DFT results

orthorhombic Ca$_{2}$NiAuIn$_{4}$ [Amm2] / HSE03 / transverse speed of sound in a polycrystal 2.167 km/s / elastic Debye temperature 252.8 K
tetragonal ZrVBi [I4/mmm] / DFT (PBEsol) / transverse speed of sound in a polycrystal 1.797 km/s / elastic Debye temperature 218.0 K
monoclinic Na$_{4}$GaCl$_{5}$ [C2/m] / DFT (PBEsol) / transverse speed of sound in a polycrystal 2.311 km/s / elastic Debye temperature 270.0 K
tetragonal CaPbMo$_{2}$O$_{8}$ [I$\bar{4}$] / PET-OMAD-S (machine-learned potential) / transverse speed of sound in a polycrystal 2.311 km/s / elastic Debye temperature 321.4 K
monoclinic CaLi$_{2}$SiSTe$_{3}$ [Cm] / DFT (PBEsol) / transverse speed of sound in a polycrystal 1.848 km/s / elastic Debye temperature 208.7 K
rhombohedral LiAg$_{3}$TiSeS$_{3}$ [R3m] / PBEsol+U / transverse speed of sound in a polycrystal 1.698 km/s / elastic Debye temperature 199.8 K
monoclinic Mg$_{2}$Al$_{3}$GaO$_{8}$ [Cm] / MACE-MPA-0+D3(BJ) (machine-learned potential) / transverse speed of sound in a polycrystal 5.137 km/s / elastic Debye temperature 822.9 K
cubic Co$_{2}$SiGe$_{3}$ [Pn$\bar{3}$m] / PET-OMAD-S (machine-learned potential) / transverse speed of sound in a polycrystal 2.801 km/s / elastic Debye temperature 389.0 K